Computed values

Formula; Symmetry; System; Theory; Result
NiPd₂ intermetallic; P-3m1, trigonal; (01-11) surface; r2SCAN meta-GGA; surface energy σ 1.58 J m-2
NiMoO3; P21/m; -; r²SCAN+U; "largest site-resolved magnetic moment 1.66 Bohr magnetons; μ0M 0.43 T; magnitude of the spin polarization at the Fermi level 100 %; energy of the lowest non-ferromagnetic order relative to the ferromagnetic state -46 meV per magnetic atom"
Zr₃Cu₅ intermetallic; I4/mmm, tetragonal; -; r2SCAN meta-GGA; E_f -0.08 eV per atom
magnesium oxide (Mg₃O₂); P-3m1, trigonal; -; r2SCAN meta-GGA; atomic volume 11.7 Å3/atom
bismuth ruthenium oxide (Bi₂RuO₅); P2₁/c, monoclinic; -; r²SCAN+rVV10; atomic volume 12.8 Å3/atom
iron ruthenium phosphide (FeRu₂P₃); Pnma, orthorhombic; -; r2SCAN meta-GGA; E_f -0.57 eV per atom
gallium titanium tantalum oxide (GaTi₂TaO₈); P2₁/m, monoclinic; -; r²SCANh; atomic volume 10.6 Å3/atom
Mn₂Co₄SiAs; I4₁/amd, tetragonal; (101) surface; r2SCAN meta-GGA; surface energy σ 2.02 J m-2